First-principles data

an unsupported 6-cation-layer HfO2 (100) slab cleaved from the antipolar Pbca phase (indexed with a = 10.0 Å, b = 5.2 Å, c = 5.0 Å, coverage of 1 HCl per 26 Å² on each surface) was studied in r2SCAN+rVV10 (remark: not checked against measurements), where its interlayer relaxation between cation layers 1 and 2 relative to the bulk (numbered from the surface, averaged over both faces) equals -0.4 %, its interlayer relaxation between cation layers 2 and 3 relative to the bulk (numbered from the surface, averaged over both faces) equals 0.0 % and its interlayer relaxation between cation layers 3 and 4 relative to the bulk (numbered from the surface, averaged over both faces) equals -0.1 %. The reaction OctSH → C8H17S* + H* (by S-H scission, opening one of the surface's Si-O bonds; OctSH = 1-octanethiol) on methylated amorphous SiO2 as a model for SiOCH, with 2.8 Si–CH3 nm⁻² and 1.4 OH nm⁻² (supercell area 2.90 nm², p_gas = 10 Pa) was studied in transition-state theory on HSE06-D3(BJ)//r2SCAN+rVV10 (remark: r2SCAN+rVV10 missed its lab check on sticking probabilities; one patch of a glass that a learned potential made; the slab may have a lower form), where its activation energy for reaction out of the adsorbed state from the Arrhenius equation at 250 °C equals 1.34 eV, its log10 of the rate constant from the adsorbed state in s⁻¹ at 250 °C equals -0.6, its common logarithm of the rate coefficient for the reverse process (per second) at 250 °C equals 3.2 and its log10 of forward reaction events per site per second at 250 °C, disregarding the reverse reaction equals -6.4.